Simulation summary

[B2GP-PLYP-D3(BJ)//ωB97X-D3(BJ)] gaseous WF6(NMe3), name: hexafluoro(trimethylamine)tungsten (remark: not checked against measurements): vertical IP = 11.27 eV, adiabatic ionization energy (AIE) with the cation as a loose complex of fragments = 7.97 eV, vertical EA = 1.54 eV, EA (adiabatic, anion made up of loosely associated fragments) = 2.68 eV, negative-ion vertical detachment energy (ion made up of loosely held fragments) = 3.60 eV
[ωB97M-V//ωB97X-D3(BJ)] gaseous Y(OMe)3, name: trimethoxoyttrium (remark: not checked against measurements; far from the other functionals): vertical IP = 9.42 eV
[B2GP-PLYP-D3(BJ)//ωB97X-D3(BJ)] gaseous PbCl4, name: lead tetrachloride (remark: not checked against measurements): vertical IP = 12.00 eV, adiabatic ionization potential = 11.02 eV, vertical EA = 2.87 eV, adiabatic electron affinity E_ea = 3.86 eV, VDE (anion) = 4.43 eV
[B2GP-PLYP-D3(BJ)//ωB97X-D3(BJ)] gaseous NF2Br, name: bromodifluoroamine: vertical IP = 11.51 eV
[PBE0-D3(BJ)//ωB97X-D3(BJ)] gaseous SiH3(NiPr2), name: (diisopropylamino)silane (DIPAS) (remark: not checked against measurements): vertical IP = 7.85 eV, adiabatic ionization potential = 7.50 eV
[B2GP-PLYP-D3(BJ)//ωB97X-D3(BJ)] gaseous ReOF3, name: trifluorooxorhenium (remark: not checked against measurements): vertical IP = 10.15 eV, adiabatic ionization potential = 9.53 eV, vertical EA = 1.95 eV, adiabatic electron affinity E_ea = 2.98 eV, VDE (anion) = 3.46 eV
[r2SCAN-D4//ωB97X-D3(BJ)] gaseous RuFCl3, name: trichlorofluororuthenium (remark: not checked against measurements; a ground state's spin is unsure): vertical IP = 9.45 eV, adiabatic ionization potential = 9.44 eV, vertical EA = 2.60 eV, adiabatic electron affinity E_ea = 4.23 eV
[B2GP-PLYP-D3(BJ)//ωB97X-D3(BJ)] gaseous W(vinyl)Cl5, name: pentachloro(vinyl)tungsten (remark: not checked against measurements): vertical IP = 10.04 eV, IP_ad (cation rearranges during geometry optimization) = 7.61 eV, vertical EA = 3.34 eV, adiabatic electron affinity E_ea = 3.68 eV, VDE (anion) = 3.79 eV
[PBE0-D3(BJ)//ωB97X-D3(BJ)] gaseous Rh(CO)3, name: tricarbonylrhodium (remark: not checked against measurements): vertical IP = 7.90 eV, adiabatic ionization potential = 7.52 eV, vertical EA = 1.66 eV, adiabatic electron affinity E_ea = 2.31 eV, VDE (anion) = 3.00 eV
[PBE0-D3(BJ)//ωB97X-D3(BJ)] gaseous Ti(OiPr)2, name: diisopropoxotitanium (remark: not checked against measurements): vertical IP = 6.38 eV, adiabatic ionization potential = 6.14 eV, vertical EA = 0.34 eV, adiabatic electron affinity E_ea = 0.41 eV, VDE (anion) = 0.42 eV
[ωB97M-V//ωB97X-D3(BJ)] gaseous InH3, name: indium trihydride (remark: not checked against measurements): vertical IP = 10.68 eV, adiabatic ionization energy (AIE) with the cation as a loose complex of fragments = 9.65 eV, vertical EA = 0.26 eV, adiabatic electron affinity E_ea = 0.51 eV, VDE (anion) = 1.10 eV
[B2GP-PLYP-D3(BJ)//ωB97X-D3(BJ)] gaseous RuOI, name: iodooxoruthenium (remark: not checked against measurements; a ground state's spin is unsure; lacks the spin-orbit correction): vertical IP = 9.21 eV
[PBE0-D3(BJ)//ωB97X-D3(BJ)] gaseous MoCpH(CO)2, name: dicarbonyl(cyclopentadienyl)hydridomolybdenum (remark: not checked against measurements; a ground state's spin is unsure): vertical IP = 7.47 eV, adiabatic ionization potential = 7.19 eV, vertical EA = 1.39 eV, adiabatic electron affinity E_ea = 1.82 eV
[B2GP-PLYP-D3(BJ)//ωB97X-D3(BJ)] gaseous MoCpCl(CO)2, name: dicarbonylchloro(cyclopentadienyl)molybdenum (remark: not checked against measurements; a ground state's spin is unsure): vertical IP = 7.50 eV, adiabatic ionization potential = 7.21 eV, vertical EA = 1.90 eV, adiabatic electron affinity E_ea = 2.23 eV
[B2GP-PLYP-D3(BJ)//ωB97X-D3(BJ)] gaseous VCp, name: (cyclopentadienyl)vanadium: vertical IP = 5.66 eV
[ωB97M-V//ωB97X-D3(BJ)] gaseous ZnPh2, name: diphenylzinc (remark: not checked against measurements): vertical IP = 8.91 eV, adiabatic ionization potential = 8.59 eV
[CCSD(T)//ωB97X-D3(BJ)] gaseous CFCl2I, name: dichlorofluoroiodomethane: vertical IP = 10.04 eV, adiabatic ionization potential = 9.95 eV
[B2GP-PLYP-D3(BJ)//ωB97X-D3(BJ)] gaseous Ir(EtCp)(CO)2, name: dicarbonyl(ethylcyclopentadienyl)iridium (remark: not checked against measurements): vertical IP = 7.50 eV, adiabatic ionization potential = 7.33 eV, adiabatic electron affinity E_ea = 0.29 eV, VDE (anion) = 1.16 eV
[ωB97M-V//ωB97X-D3(BJ)] gaseous norbornadiene, name: bicyclo[2.2.1]hepta-2,5-diene: vertical IP = 8.60 eV, adiabatic ionization potential = 8.15 eV
[PBE0-D3(BJ)//ωB97X-D3(BJ)] gaseous Mo(OMe), name: methoxomolybdenum (remark: not checked against measurements): vertical IP = 7.37 eV, adiabatic ionization potential = 7.17 eV, vertical EA = 0.44 eV, adiabatic electron affinity E_ea = 0.50 eV, VDE (anion) = 0.51 eV
[ωB97M-V//ωB97X-D3(BJ)] gaseous WF(OH), name: fluoro(hydroxo)tungsten (remark: not checked against measurements; a ground state's spin is unsure): vertical IP = 7.93 eV, adiabatic ionization potential = 7.87 eV, vertical EA = 0.44 eV, adiabatic electron affinity E_ea = 0.70 eV
[CCSD(T)//ωB97X-D3(BJ)] gaseous SiH2(OSiH3), name: dihydrido(siloxo)silicon (remark: not checked against measurements): vertical IP = 8.25 eV, adiabatic ionization potential = 7.04 eV, vertical EA = 0.73 eV, adiabatic electron affinity E_ea = 1.48 eV, VDE (anion) = 2.28 eV
[r2SCAN-D4//ωB97X-D3(BJ)] gaseous RhClBr2, name: dibromochlororhodium (remark: not checked against measurements; a ground state's spin is unsure): vertical IP = 9.22 eV, vertical EA = 2.86 eV, adiabatic electron affinity E_ea = 3.93 eV
[CCSD(T)//ωB97X-D3(BJ)] gaseous TaCl2(NMe2), name: dichloro(dimethylamido)tantalum (remark: not checked against measurements; a ground state's spin is unsure): vertical IP = 6.54 eV, adiabatic ionization potential = 6.48 eV, vertical EA = 0.53 eV, adiabatic electron affinity E_ea = 0.95 eV, VDE (anion) = 1.16 eV
[PBE0-D3(BJ)//ωB97X-D3(BJ)] gaseous Mo(CF3)Cl5, name: pentachloro(trifluoromethyl)molybdenum (remark: not checked against measurements): vertical IP = 10.10 eV, IP_ad (cation rearranges during geometry optimization) = 7.03 eV, vertical EA = 4.17 eV, adiabatic electron affinity E_ea = 4.49 eV, VDE (anion) = 4.64 eV
[B2GP-PLYP-D3(BJ)//ωB97X-D3(BJ)] gaseous FeH(CO), name: carbonylhydridoiron (remark: not checked against measurements; spin-contaminated): vertical IP = 8.68 eV, adiabatic ionization potential = 8.00 eV, vertical EA = 0.19 eV, adiabatic electron affinity E_ea = 0.23 eV, VDE (anion) = 0.39 eV
[ωB97M-V//ωB97X-D3(BJ)] gaseous ZnH(OtBu), name: (tert-butoxo)hydridozinc (remark: not checked against measurements): vertical IP = 9.32 eV, adiabatic ionization potential = 8.89 eV
[B2GP-PLYP-D3(BJ)//ωB97X-D3(BJ)] gaseous ZrCp(NH2), name: amido(cyclopentadienyl)zirconium (remark: not checked against measurements): vertical IP = 5.74 eV, adiabatic ionization potential = 5.72 eV, vertical EA = 0.16 eV
[ωB97M-V//ωB97X-D3(BJ)] gaseous PtMe3(OH), name: hydroxotrimethylplatinum (remark: not checked against measurements): vertical IP = 8.78 eV, IP_ad (cation rearranges during geometry optimization) = 7.73 eV, vertical EA = 0.34 eV, EA (adiabatic, anion made up of loosely associated fragments) = 1.87 eV, negative-ion vertical detachment energy (ion made up of loosely held fragments) = 2.69 eV
[ωB97M-V//ωB97X-D3(BJ)] gaseous AuS, name: gold monosulfide (remark: not checked against measurements): vertical IP = 8.89 eV, adiabatic ionization potential = 8.88 eV, vertical EA = 2.28 eV, adiabatic electron affinity E_ea = 2.27 eV, VDE (anion) = 2.28 eV
[B2GP-PLYP-D3(BJ)//ωB97X-D3(BJ)] gaseous GeH(OH)2, name: hydridodihydroxogermanium (remark: not checked against measurements): vertical IP = 8.56 eV, adiabatic ionization potential = 7.41 eV, vertical EA = 1.06 eV, adiabatic electron affinity E_ea = 1.87 eV, VDE (anion) = 2.56 eV
[PBE0-D3(BJ)//ωB97X-D3(BJ)] gaseous TiMeCl2, name: dichloro(methyl)titanium (remark: not checked against measurements): vertical IP = 8.63 eV, adiabatic ionization potential = 8.25 eV, vertical EA = 1.16 eV, adiabatic electron affinity E_ea = 1.51 eV, VDE (anion) = 1.94 eV